{"compound": "HfTi2N3", "space_group": "P-3m1, #164", "method": "r2SCAN", "shear modulus [GPa]": 185, "elastic modulus (E) [GPa]": 455}
{"compound": "ZrTaSi", "space_group": "Pnma", "method": "r2SCAN", "ω_log (r2SCAN) [meV]": 20.6, "λ⟨ω²⟩ (r2SCAN) [meV²]": 198}
{"compound": "Ti2Ni2In (101)", "space_group": "P42/mnm, #136", "system": "NSP calculation", "method": "r2SCAN", "specific surface energy [J/m²]": 1.79}
{"compound": "β-GaO(OH)", "method": "HSE06", "theoretical bandgap energy [eV]": 5.30, "expt.": "GaO(OH) (α, orthorhombic, Pnma): optical gap = 5.27 eV (direct allowed, sol-gel film on quartz annealed at 300 C, UV-VIS absorption)"}
{"compound": "MgTa3Fe8", "space_group": "P3m1, #156", "method": "r2SCAN", "atomic volume [A^3/atom]": 13.4}
{"compound": "Hg2CdTe2S", "space_group": "I-4m2, #119", "method": "r2SCAN+rVV10", "bulk modulus [GPa]": 47}
{"compound": "oP10-CrB4", "method": "r2SCAN", "shear modulus [GPa]": 280, "elastic modulus (E) [GPa]": 632}
{"compound": "Cu3Co3Te2O12", "space_group": "I213, #199", "method": "r2SCAN+U", "shear modulus [GPa]": 60, "elastic modulus (E) [GPa]": 160}
{"compound": "Li3MoO4", "space_group": "P-1", "method": "DD-RSH-CAM with spin-orbit coupling", "theoretical minimum direct energy gap less the fundamental gap with the dielectric-dependent range-separated hybrid DD-RSH-CAM [eV]": 0.12}
{"compound": "HgZn3Te4", "space_group": "I-42m, #121", "method": "r2SCAN", "crystal density [g/cc]": 6.25, "formation energy with respect to competing phases [meV per atom]": 6, "cohesive energy [eV per atom]": 2.21}
{"compound": "Zr4Ga3Ge (112)", "space_group": "Pmm2, #25", "method": "r2SCAN", "specific surface energy [J/m²]": 1.84}
{"compound": "NaSbP2Se6", "space_group": "P21, #4", "method": "AMSET (on r2SCAN's bands)", "μ_e in the photodiode [cm² V⁻¹ s⁻¹]": 2.9, "mobility μ_p of holes in the photodiode material [cm² V⁻¹ s⁻¹]": 2.2}